DFT results

Formula & Case & Method & Remark & Result \\
\hline
Si(100)-(2×1), with one H on each dimer atom & etch step (*Si)2(*SiH)SiF + HF(g) + HF(g) → (*Si)(*SiH)SiF2 + *SiH + HF(g) (HF breaking the Si-Si back bond, with a second HF as the proton's relay), 1.18 nm² cell & ωB97M-V//r2SCAN+rVV10 with a CCSD(T) cluster correction & r2SCAN+rVV10 missed its lab check on barriers & activation barrier (from the adsorbed state) 1.65 eV; transition-state energy (relative to the separated reactants) 0.95 eV; reverse barrier (from an intermediate) 2.02 eV \\
SiO2(101) surface (α-cristobalite) bearing 4.9 OH/nm² as single silanols & reaction O-SiMe2(NMe2)* + H2 → O-SiHMe2* + HNMe2 (co-reactant's ligand exchange; following O-H* + SiMe2(NMe2)2 → O-SiMe2(NMe2)* + HNMe2; the grafted Si is bonded to one O of the surface), surface supercell of 1.63 nm² & RPBE//r2SCAN+rVV10 & r2SCAN+rVV10 missed its lab check on barriers & activation barrier (from the adsorbed state) 2.11 eV; transition-state energy (relative to the separated reactants) 2.13 eV; reverse barrier (from the adsorbed products) 1.61 eV \\